First-principles data

According to r2SCAN+D3(BJ)-ATM, Sc2TaNbO8 (C2) (remark: doubtful: it includes the strain energy of another functional's geometry) has a ΔE_mix vs. C2/c ScTaO4 and C2/c ScNbO4 of 0.397 meV per atom.